{"compound": "amorphous InGaZnO4 (a-InGaZnO4)", "system": "O atom (bonded to 1 In and 2 Ga at 1.82 to 2.19 Å), pristine, quenched model 7", "method": "r²SCAN", "remark": "such values missed their lab check; a learned potential made the glass", "nuclear quadrupole coupling constant C_Q of ¹⁷O [MHz]": 4.97, "electric-field-gradient (EFG) asymmetry η": 0.64}